HSE06 on r2SCAN+rVV10 geometries predicts that Pca2_1 ZrO₂:(Y,Ga) with 3.12% Y and 3.12% Ga on the cation sublattice and 1.56% charge-compensating V_O on the O sublattice (stress-free cell, one SQS of composition Zr₃₀YGaO₆₃, uniform +P to -P reversal, polar ↔ spacer layers) has a computed band gap (at the transition state) of 5.25 eV.
PBE0-D3(BJ)//ωB97X-D3(BJ) predicts that gaseous IrS3⁻ (triplet, anion of: iridium trisulfide) (remark: the singlet is spin-contaminated, so the true gap is probably about twice this) has an electronic energy of the singlet relative to the triplet of 0.28 eV.
r2SCAN meta-GGA gives an O atom (bonded to 1 In, 1 Ga and 2 Zn; 3.36 Å from the defect) at an O vacancy holding two H (charge +2; as one H on metal and a hydroxyl; the missing O was bonded to 1 Ga and 2 Zn; nearest metals Ga at 1.8 Å, Zn at 2.5 Å, Zn at 2.8 Å, In at 3.1 Å and Ga at 3.7 Å) in reduced-density amorphous InGaZnO₄ (ρ = 4.75 g cm⁻³) (remark: such values missed their lab check; a learned potential made the glass) a quadrupole coupling C_Q of ¹⁷O of 3.08 MHz and a field-gradient asymmetry η of 0.44.
transition-state theory on r2SCAN+rVV10 gives the reaction O-H* + AlCl3 → O-AlCl2* + HCl (first ligand exchange) on OH-functionalized Si(100)-(2×1) with one OH/H pair on each dimer, identically oriented throughout the row (1.18 nm² surface cell) (remark: this method missed its lab check on barriers) a log10 of the rate constant of crossing the barrier in s⁻¹ (from the adsorbed state, 100 °C) of 0.7, a log10 of the rate constant of crossing the barrier in s⁻¹ (from the adsorbed state, 200 °C) of 3.2, a log10 of the rate constant of crossing the barrier in s⁻¹ (from the adsorbed state, 300 °C) of 4.9 and a log10 of the rate constant of crossing the barrier in s⁻¹ (from the adsorbed state, 400 °C) of 6.0.
rev-vdW-DF2//r2SCAN+rVV10 predicts that a rearranged m-HfO₂(001) slab with HF adsorbed on the bare surface at an areal density of 5.7 nm⁻² (surface unit cell of 1.05 nm²) (remark: a rebuilt layer, which a real surface needn't reach) has a shift of the vacuum level from the unmodified surface (against the potential deep in the slab) of -0.36 eV.
r2SCAN meta-GGA predicts that a Si_3≡Si• defect near the interface of the Hf₀.₅Zr₀.₅O₂/SiO₂/Si(001) stack (0.6 Å beneath the top (001) surface of Si in contact with SiO₂, interface 1) (remark: one site in one model; the same calculation in HSE06 failed its lab check) has a transition level above valence band of Si (0/-1) of 0.56 eV.
RPBE//rev-vdW-DF2 predicts that the reaction Ru(cymene)(chd)* → Ru(cyclo[CH2CHCHCHCHCH])(cymene)* + H* on Ru(0001) precovered with 10.1 H per nm² (1.59 nm² cell, chd: 1,3-cyclohexadiene, cymene: p-cymene) (remark: the search may have missed a lower arrangement of the layer; any barrier to entering the layer is left out) has an energy of the transition state relative to the gas-phase reactant of 1.51 eV.
r2SCAN meta-GGA predicts that Ag1 Bi6 S9 (C2/m) (structure optimized with r2SCAN, axes chosen so that c > a > b) (remark: without dispersion, so weakly bound layers or chains may lie too far apart) has a mean Fermi velocity of 7.18 ×10⁵ m/s.
r2SCAN+rVV10 gives dicarbonyl(methylcyclopentadienyl)(nitrosyl)molybdenum adsorbed on a full inhibitor layer of (dimethylamino)trimethylsilane (bound by SiMe3(NMe2) + H* → SiC3H9* + C2H7N; 2.7 per nm²), less one molecule per cell, on OH-terminated amorphous Al₂O₃ (7.2 OH nm⁻²) (1.11 nm² surface unit cell) (remark: one patch of a glass that a learned potential made; the slab has a lower form) a shortest distance from the molecule's O to the surface's Al of 2.09 Å, a height of the precursor's Mo above the undisturbed layer's top heavy atom of -0.6 Å and a net Bader charge of the adsorbed molecule of -0.03 e.
scalar-relativistic LDA predicts that an isolated pair of neutral V and Fe atoms (lowest electronic state found, relative to the separate atoms) (remark: not checked against measurements) has an interaction energy (1.1 Å apart) of 21.92 eV, an interaction energy (1.2 Å apart) of 8.445 eV, an interaction energy (1.3 Å apart) of 0.986 eV, an interaction energy (1.4 Å apart) of -2.832 eV, an interaction energy (1.5 Å apart) of -4.543 eV and an interaction energy (1.6 Å apart) of -5.095 eV.
rev-vdW-DF2 predicts that TiBr₃* → TiBr₂* + Br* on Si-terminated TiSi(210) (b < c < a) (remark: this method puts whole depositions too far uphill) has a reaction energy (each species adsorbed separately) of 0.45 eV.
r2SCAN meta-GGA predicts that a Zn atom (bonded to 4 O; 3.56 Å from the defect) at interstitial H (charge -1; as H on metal; nearest metals In at 1.8 Å, Ga at 2.2 Å, Ga at 2.7 Å, Zn at 3.1 Å and In at 3.1 Å) in a-InGaZnO (In:Ga:Zn = 1:2:1) (remark: not checked against measurements; a learned potential made the glass; usually not the lowest form at this charge; without the cell's charged background, about 0.2 eV higher per unit of positive charge; with the core hole its sign may differ) has an initial-state Zn 1s binding-energy shift (relative to its element's mean in the defect-free film) of -0.20 eV and an initial-state Zn 1s binding-energy shift (relative to the same atom without the defect) of -0.19 eV.
LAK with a full core hole on r2SCAN geometries predicts that an O atom (neighbours Ga at 1.87 Å (which has 5 O), Ga at 1.89 Å (4 O), In at 2.12 Å (5 O)) in a-InGaZnO (In:Ga:Zn = 2:1:1) (sample 2, generated by quenching, no defect introduced, smeared by 1 eV, energy axis anchored to the peak position measured for ZnO) (remark: such values missed their lab check; a learned potential made the glass) has an onset of the O K-edge absorption (where the cross-section reaches 0.25 Mb) of 532.64 eV, a centroid of the O K-edge absorption (over 528 to 548 eV) of 538.47 eV and a peak energy of the O K-edge absorption (the only peak) of 534.9 eV.
rev-vdW-DF2 predicts that CHNH* dissociation to CH* + NH* on Mo₅Si₃(110)-Si (remark: not checked against measurements) has a reaction energy (each species adsorbed separately) of -0.83 eV.
PBE0-D3(BJ) predicts that the gas-phase reaction Si(NEt2)4 + H2S → Si(NEt2)3(SH) + HNEt2 (remark: not checked against measurements) has a reaction enthalpy at 298 K of -15.1 kJ/mol and a reaction entropy at 298 K and 1 bar of 69 J/(mol K).
HSE06-D3(BJ)//r2SCAN+rVV10 gives the etch step (*N)2ZrF2 + HF(g) + H2O(g) → (*N)ZrF3 + *NH + H2O(g) (HF breaking the Zr-N back bond, with H2O as the proton's relay; once the site has reacted with 1 HF; Zr in place of the reacting Si atom; the site also has a dative bond to *NH; the site also has a dative bond to *NH2) on NH₂/NH-terminated β-Si₃N₄(0001) (6.0 NH₂/nm², 6.0 NH/nm²) (1.50 nm² supercell) (remark: not checked against measurements; other bonds change too) a reaction energy (from the separated reactants to the separated products, at the best site found) of -1.27 eV.
r2SCAN meta-GGA gives B-doped layered hexagonal GaN (4.17% of cation sites, layers held flat) (Ga₄₆B₂N₄₈ SQS supercell, one configuration, coherent with wurtzite (0001) at +3% biaxial strain) (remark: not checked against measurements) an energy relative to the wurtzite film of 418.6 meV per formula unit.
HSE06 hybrid DFT gives Be at the Al position in zincblende aluminium phosphide (F4̄3m) (net charge -1 e) an on-site force constant of Be (in any direction) of 7.4 eV/Å².
PBEsol on HSE06 geometries gives N at the O position in α-quartz silicon dioxide (q = +1, S = 1, approximate C1 symmetry) (remark: such values missed their lab check; HSE06, which gave the structure, may spread the hole too far; not corrected for spin contamination) a zero-field splitting D (spin-spin part only) of 38264 MHz and a size of the zero-field splitting E (spin-spin part only) of 209 MHz.
r2SCAN meta-GGA gives hydrogen interstitial (H_i) in a-In-Ga-Zn-O with In:Ga:Zn = 2:2:1 (168-atom supercell, sample 5, E_F at the CBM, referenced to ½H₂) (remark: a learned potential made the glass; not checked against measurements; the trap may ionise in a larger cell; includes a lasting rearrangement of the glass) a formation energy at the most stable site (charge -1, as a hydroxyl beside two trapped electrons) of 0.31 eV.
rev-vdW-DF2 predicts that C in place of one W atom 3.1 Å below the W(100) surface (C relaxes off the site) has a height of C above the clean surface's top atoms of -4.31 Å, a displacement of C from the lattice site of 1.23 Å, a distance from C to the nearest W of 2.13 Å, a Bader charge of C of -1.30 e and a largest displacement of a host atom of 0.20 Å.
r2SCAN-D4//ωB97X-D3(BJ) predicts that the gas-phase ion-pair dissociation e⁻ + InFCl₂ → InFCl⁺ + Cl⁻ + e⁻ (remark: not checked against measurements) has a thermochemical threshold energy at 0 K of 8.62 eV.
HSE06 on r2SCAN geometries gives an O atom (bonded to 2 Ga and 2 Zn; 3.50 Å from the defect) at an O vacancy (charge +2; the missing O was bonded to 3 Ga; nearest metals Ga at 2.4 Å, Ga at 2.5 Å, Ga at 2.6 Å, Ga at 2.8 Å and Zn at 3.0 Å) in a-GaZnO (Ga:Zn = 2:1) (remark: such values missed their lab check; a learned potential made the glass; includes a lasting rearrangement of the glass) a quadrupole coupling C_Q of ¹⁷O of -3.25 MHz.
transition-state theory on ωB97M-V with Lindemann falloff gives the gas-phase reaction SiH3Br → SiH2 + HBr (remark: this method missed its lab check on main-group rates; the saddle lies below the separated products) a log10 of the rate constant in s⁻¹ (300 °C, in 100 Pa of N2) of -14.2.